Computed values

vdW-DF-C09 predicts that the (10-11) hcp Y surface (5.4 Å slab) has a specific surface energy of 1.28 J/m². PET-OMat-S (machine-learned potential) gives the (110) B2 AlRu surface (6.3 Å slab) a specific surface energy of 2.11 J/m².